Computed values

According to r2SCAN, Mg<sub>7</sub>Rh<sub>2</sub>In<sub>2</sub> (space group #71) has an ε′(633 nm) of -5.0 and an Im(ε) at 633 nm of 19.
At the r2SCAN level, Ba<sub>2</sub>Au<sub>4</sub>Ga<sub>3</sub>Sb (space group #115) shows an ε′(633 nm) of -7.6 and an Im(ε) at 633 nm of 22.